Calculated properties

## amorphous In-Ga-Zn oxide (In:Ga:Zn = 2:3:1), O atom (bonded to 2 Ga and 1 Zn; 2.51 Å from the defect) at an O vacancy holding two H (charge 0; as two H on metals; the missing O was bonded to 1 In, 2 Ga and 1 Zn; nearest metals Ga at 2.0 Å, Ga at 2.2 Å, In at 2.3 Å, Zn at 2.8 Å and Ga at 3.4 Å)
HSE06 on r2SCAN geometries results
remark: such values missed their lab check; a learned potential made the glass
¹⁷O NMR quadrupolar coupling parameter C_Q: 4.78 MHz

## amorphous In-Ga-Zn oxide (In:Ga:Zn = 5:1:3), O atom (bonded to 3 In and 1 Ga; to 2 In and 1 Ga without the defect; 3.52 Å from the defect) at interstitial H (charge -1; as a hydroxyl; nearest metals Zn at 2.6 Å, Zn at 2.6 Å, In at 2.6 Å, In at 2.6 Å and Ga at 2.7 Å)
r²SCAN results
remark: such values missed their lab check; a learned potential made the glass; metals trap two of the electrons, and in HSE06 such forms are almost never as stable as charge +1; includes a lasting rearrangement of the glass; the sign means little, as η is near 1
¹⁷O NMR quadrupolar coupling parameter C_Q: -2.92 MHz
quadrupolar asymmetry parameter η$_{Q}$: 0.90

## amorphous ternary oxide containing indium and gallium in a mole ratio of 1 to 5, O atom (bonded to 1 In and 2 Ga; to 2 In and 2 Ga without the defect; 2.34 Å from the defect) at interstitial H (charge +1; as a hydroxyl; nearest metals Ga at 2.4 Å, Ga at 2.5 Å, Ga at 2.9 Å, In at 3.0 Å and Ga at 3.1 Å)
r²SCAN results
remark: such values missed their lab check; a learned potential made the glass; includes a lasting rearrangement of the glass
¹⁷O NMR quadrupolar coupling parameter C_Q: 4.21 MHz
quadrupolar asymmetry parameter η$_{Q}$: 0.44

## amorphous ternary oxide containing indium and zinc in a mole ratio of 1 to 1, O atom (bonded to 3 In and 1 Zn; 3.70 Å from the defect) at interstitial H (charge -1; as a hydroxyl; nearest metals In at 2.5 Å, In at 2.7 Å, In at 2.8 Å, In at 2.8 Å and In at 3.1 Å)
r²SCAN results
remark: such values missed their lab check; a learned potential made the glass; it may ionize in a larger cell; metals trap two of the electrons, and in HSE06 such forms are almost never as stable as charge +1
¹⁷O NMR quadrupolar coupling parameter C_Q: 2.86 MHz
quadrupolar asymmetry parameter η$_{Q}$: 0.84

## amorphous Ga-Zn oxide (Ga:Zn = 1:2), O atom (bonded to 2 Ga and 1 Zn; to 2 Ga and 2 Zn without the defect; 2.67 Å from the defect) at interstitial H (charge -1; as a hydroxyl; nearest metals Zn at 2.5 Å, Zn at 2.6 Å, Ga at 2.7 Å, Zn at 2.7 Å and Ga at 2.7 Å)
r²SCAN results
remark: such values missed their lab check; a learned potential made the glass; metals trap two of the electrons, and in HSE06 such forms are almost never as stable as charge +1; includes a lasting rearrangement of the glass
¹⁷O NMR quadrupolar coupling parameter C_Q: -4.55 MHz
quadrupolar asymmetry parameter η$_{Q}$: 0.74

## amorphous ternary oxide containing indium and gallium in a mole ratio of 2 to 1, O atom (bonded to 2 In and 1 Ga; 3.24 Å from the defect) at two interstitial H from a split H2 (charge 0; as one H on metal and a hydroxyl; the metals nearest to either H are In at 1.8 Å, Ga at 2.6 Å, In at 2.7 Å, In at 2.7 Å and In at 2.8 Å)
r²SCAN results
remark: such values missed their lab check; a learned potential made the glass
¹⁷O NMR quadrupolar coupling parameter C_Q: 4.25 MHz
quadrupolar asymmetry parameter η$_{Q}$: 0.79

## amorphous indium gallium zinc oxide with an atomic ratio of In:Ga:Zn = 1:4:1, O atom (bonded to 2 Ga and 1 Zn; 2.76 Å from the defect) at an O vacancy with one H 3.1 Å away (charge -1; as H on metal; the missing O was bonded to 3 Ga; the metals nearest to the vacant site are Ga at 1.6 Å, Ga at 2.3 Å, Ga at 2.6 Å, Ga at 3.0 Å and Zn at 3.2 Å)
LAK on r2SCAN geometries results
remark: such values missed their lab check; a learned potential made the glass; it may ionize in a larger cell; metals trap two of the electrons, and in HSE06 such forms are almost never as stable as charge +1; includes a lasting rearrangement of the glass
¹⁷O NMR quadrupolar coupling parameter C_Q: -5.37 MHz

## amorphous Ga-Zn oxide (Ga:Zn = 5:1), O atom (bonded to 3 Ga; 2.76 Å from the defect) (the higher in coupling of 2 such) at an O vacancy holding one H (charge -1; as H on metal; the missing O was bonded to 3 Ga; nearest metals Ga at 1.6 Å, Ga at 2.1 Å, Ga at 2.2 Å, Zn at 3.2 Å and Ga at 3.6 Å)
HSE06 on r2SCAN geometries results
remark: such values missed their lab check; a learned potential made the glass; metals trap two of the electrons
¹⁷O NMR quadrupolar coupling parameter C_Q: 6.15 MHz

## amorphous ternary oxide containing indium and gallium in a mole ratio of 1 to 2, O atom (bonded to 1 In and 3 Ga; 2.80 Å from the defect) at interstitial H (charge -1; as H on metal; nearest metals Ga at 1.7 Å, In at 2.1 Å, Ga at 2.5 Å, Ga at 3.1 Å and Ga at 3.4 Å)
HSE06 on r2SCAN geometries results
remark: such values missed their lab check; a learned potential made the glass; usually not the lowest form at this charge
¹⁷O NMR quadrupolar coupling parameter C_Q: 1.41 MHz

## amorphous In-Ga-Zn oxide (In:Ga:Zn = 2:1:2), O atom (bonded to 2 In and 2 Zn; to 2 In and 1 Zn without the defect; 3.84 Å from the defect) at interstitial H (charge -1; as H on metal; nearest metals In at 1.8 Å, Zn at 1.9 Å, Ga at 2.7 Å, Zn at 2.8 Å and In at 3.6 Å)
r²SCAN results
remark: such values missed their lab check; a learned potential made the glass; usually not the lowest form at this charge; includes a lasting rearrangement of the glass
¹⁷O NMR quadrupolar coupling parameter C_Q: 3.19 MHz
quadrupolar asymmetry parameter η$_{Q}$: 0.32

## amorphous indium gallium zinc oxide with an atomic ratio of In:Ga:Zn = 3:2:1, O atom (bonded to 1 In and 2 Ga; 3.08 Å from the defect) at an O vacancy holding two H (charge +2; as one H on metal and a hydroxyl; the missing O was bonded to 1 In, 1 Ga and 1 Zn; nearest metals Zn at 1.9 Å, Ga at 1.9 Å, In at 2.3 Å, Ga at 3.3 Å and In at 3.7 Å)
LAK on r2SCAN geometries results
remark: such values missed their lab check; a learned potential made the glass
¹⁷O NMR quadrupolar coupling parameter C_Q: 4.84 MHz

## amorphous indium gallium zinc oxide with an atomic ratio of In:Ga:Zn = 1:2:1, O atom (bonded to 1 In, 1 Ga and 1 Zn; 3.06 Å from the defect) at an O vacancy holding one H (charge +1; as H on metal; the missing O was bonded to 2 In and 1 Ga; nearest metals Ga at 1.9 Å, In at 2.3 Å, In at 2.3 Å, Zn at 3.0 Å and In at 3.7 Å)
HSE06 on r2SCAN geometries results
remark: such values missed their lab check; a learned potential made the glass
¹⁷O NMR quadrupolar coupling parameter C_Q: 5.41 MHz

## amorphous indium gallium zinc oxide with an atomic ratio of In:Ga:Zn = 4:1:1, O atom (bonded to 2 In and 1 Ga at 1.82 to 2.17 Å), sample 5, generated by quenching, no defect introduced
r²SCAN results
remark: such values missed their lab check; a learned potential made the glass
¹⁷O NMR quadrupolar coupling parameter C_Q: 3.71 MHz
quadrupolar asymmetry parameter η$_{Q}$: 0.31

## amorphous indium gallium zinc oxide with an atomic ratio of In:Ga:Zn = 1:1:2, O atom (bonded to 2 In and 1 Ga; 2.89 Å from the defect) at an O vacancy with one H 2.4 Å away (charge -1; as H on metal; the missing O was bonded to 1 In, 1 Ga and 2 Zn; the metals nearest to the vacant site are Zn at 1.5 Å, Zn at 1.6 Å, In at 2.0 Å, Ga at 3.0 Å and Ga at 3.6 Å)
LAK on r2SCAN geometries results
remark: such values missed their lab check; a learned potential made the glass; it may ionize in a larger cell; metals trap two of the electrons, and in HSE06 such forms are almost never as stable as charge +1; includes a lasting rearrangement of the glass; the sign means little, as η is near 1
¹⁷O NMR quadrupolar coupling parameter C_Q: -4.00 MHz

## amorphous ternary oxide containing gallium and zinc in a mole ratio of 1 to 5, O atom (bonded to 4 Zn; 3.17 Å from the defect) at an O vacancy (charge +2; the missing O was bonded to 1 Ga and 2 Zn; nearest metals Zn at 2.2 Å, Zn at 2.3 Å, Ga at 2.7 Å, Ga at 3.1 Å and Zn at 3.3 Å)
HSE06 on r2SCAN geometries results
remark: such values missed their lab check; a learned potential made the glass; includes a lasting rearrangement of the glass
¹⁷O NMR quadrupolar coupling parameter C_Q: -2.12 MHz

## amorphous indium gallium zinc oxide with an atomic ratio of In:Ga:Zn = 2:1:3, O atom (bonded to 1 In and 3 Zn; 3.21 Å from the defect) at an O vacancy (charge 0; the missing O was bonded to 2 In and 2 Zn; nearest metals In at 1.6 Å, Zn at 1.8 Å, In at 2.3 Å, Zn at 2.5 Å and Zn at 3.4 Å)
HSE06 on r2SCAN geometries results
remark: such values missed their lab check; a learned potential made the glass; the sign means little, as η is near 1
¹⁷O NMR quadrupolar coupling parameter C_Q: -2.00 MHz

## amorphous indium gallium zinc oxide with an atomic ratio of In:Ga:Zn = 10:1:1, O atom (bonded to 2 In and 1 Ga; 3.08 Å from the defect) at an O vacancy with one H 2.7 Å away (charge -1; as H on metal; the missing O was bonded to 3 In; the metals nearest to the vacant site are Ga at 1.6 Å, In at 2.1 Å, In at 2.1 Å, In at 2.2 Å and In at 3.9 Å)
HSE06 on r2SCAN geometries results
remark: such values missed their lab check; a learned potential made the glass; it may ionize in a larger cell; metals trap two of the electrons, and in HSE06 such forms are almost never as stable as charge +1
¹⁷O NMR quadrupolar coupling parameter C_Q: 5.65 MHz

## amorphous In-Zn oxide (In:Zn = 5:1), O atom (bonded to 4 In; 3.50 Å from the defect) at an O vacancy (charge 0; the missing O was bonded to 3 In; nearest metals In at 1.6 Å, In at 1.7 Å, In at 2.0 Å and In at 3.8 Å)
LAK on r2SCAN geometries results
remark: such values missed their lab check; a learned potential made the glass
¹⁷O NMR quadrupolar coupling parameter C_Q: 1.71 MHz

## amorphous indium gallium zinc oxide with an atomic ratio of In:Ga:Zn = 2:1:1, O atom (bonded to 2 In, 1 Ga and 1 Zn; 3.38 Å from the defect) at an O vacancy holding one H (charge -1; as H on metal; the missing O was bonded to 1 In, 1 Ga and 1 Zn; nearest metals Ga at 1.5 Å, In at 1.8 Å, Zn at 2.1 Å, In at 3.6 Å and In at 3.6 Å)
LAK on r2SCAN geometries results
remark: such values missed their lab check; a learned potential made the glass; it may ionize in a larger cell; metals trap two of the electrons, and in HSE06 such forms are almost never as stable as charge +1
¹⁷O NMR quadrupolar coupling parameter C_Q: 1.20 MHz

## amorphous InGaZnO4, O atom (bonded to 2 Ga and 1 Zn; 2.49 Å from the defect) at an O vacancy with one H 2.4 Å away (charge -1; as H on metal; the missing O was bonded to 3 In and 1 Ga; the metals nearest to the vacant site are Ga at 1.4 Å, In at 1.9 Å, In at 2.1 Å, In at 2.5 Å and Ga at 3.4 Å)
HSE06 on r2SCAN geometries results
remark: such values missed their lab check; a learned potential made the glass; it may ionize in a larger cell; metals trap two of the electrons, and in HSE06 such forms are almost never as stable as charge +1
¹⁷O NMR quadrupolar coupling parameter C_Q: 5.72 MHz

## amorphous Ga2O3, O atom (bonded to 3 Ga; 3.57 Å from the defect) at an O vacancy holding one H (charge -1; as H on metal; the missing O was bonded to 3 Ga; nearest metals Ga at 1.9 Å, Ga at 2.0 Å, Ga at 2.2 Å, Ga at 3.0 Å and Ga at 3.2 Å)
LAK on r2SCAN geometries results
remark: such values missed their lab check; a learned potential made the glass; metals trap two of the electrons
¹⁷O NMR quadrupolar coupling parameter C_Q: 4.37 MHz

## amorphous indium gallium zinc oxide with an atomic ratio of In:Ga:Zn = 1:3:2, O atom (bonded to 1 In and 2 Ga; 2.73 Å from the defect) at interstitial H (charge -1; as H on metal; nearest metals Zn at 1.8 Å, In at 2.0 Å, Zn at 2.6 Å, Ga at 2.8 Å and Ga at 2.9 Å)
LAK on r2SCAN geometries results
remark: such values missed their lab check; a learned potential made the glass; usually not the lowest form at this charge
¹⁷O NMR quadrupolar coupling parameter C_Q: 2.71 MHz

## amorphous ternary oxide containing gallium and zinc in a mole ratio of 2 to 1, O atom (bonded to 2 Ga and 1 Zn; 2.77 Å from the defect) at an O vacancy holding one H (charge +1; as H on metal; the missing O was bonded to 2 Ga and 1 Zn; nearest metals Zn at 1.7 Å, Ga at 1.8 Å, Ga at 3.1 Å, Ga at 3.3 Å and Ga at 3.3 Å)
r²SCAN results
remark: such values missed their lab check; a learned potential made the glass
¹⁷O NMR quadrupolar coupling parameter C_Q: 5.84 MHz
quadrupolar asymmetry parameter η$_{Q}$: 0.20

## amorphous In$_{2}$O$_{3}$, O atom (bonded to 4 In; 3.40 Å from the defect) at an O vacancy holding one H (charge +1; as H on metal; the missing O was bonded to 4 In; nearest metals In at 2.3 Å, In at 2.4 Å, In at 2.5 Å, In at 2.5 Å and In at 3.0 Å)
LAK on r2SCAN geometries results
remark: such values missed their lab check; a learned potential made the glass
¹⁷O NMR quadrupolar coupling parameter C_Q: -1.20 MHz

## amorphous In-Ga-Zn oxide (In:Ga:Zn = 3:1:1), O atom (bonded to 3 In and 1 Zn at 2.10 to 2.23 Å), defect-free, quenched sample 8
HSE06 on r2SCAN geometries results
remark: such values missed their lab check; a learned potential made the glass
¹⁷O NMR quadrupolar coupling parameter C_Q: -2.84 MHz

## amorphous indium gallium zinc oxide with an atomic ratio of In:Ga:Zn = 5:1:6, O atom (bonded to 3 In and 1 Ga; 2.61 Å from the defect) at an O vacancy holding one H (charge -1; as H on metal; the missing O was bonded to 2 In and 1 Ga; nearest metals Ga at 1.6 Å, In at 1.7 Å, In at 2.4 Å, Zn at 3.3 Å and Zn at 3.7 Å)
r²SCAN results
remark: such values missed their lab check; a learned potential made the glass; it may ionize in a larger cell; metals trap two of the electrons, and in HSE06 such forms are almost never as stable as charge +1
¹⁷O NMR quadrupolar coupling parameter C_Q: -3.53 MHz
quadrupolar asymmetry parameter η$_{Q}$: 0.78

## amorphous ternary oxide containing indium and gallium in a mole ratio of 1 to 1, O atom (bonded to 3 Ga; 3.26 Å from the defect) at an O vacancy (charge 0; the missing O was bonded to 3 Ga; nearest metals Ga at 1.4 Å, Ga at 1.9 Å, Ga at 2.3 Å, In at 3.4 Å and Ga at 3.7 Å)
r²SCAN results
remark: such values missed their lab check; a learned potential made the glass
¹⁷O NMR quadrupolar coupling parameter C_Q: 4.02 MHz
quadrupolar asymmetry parameter η$_{Q}$: 0.56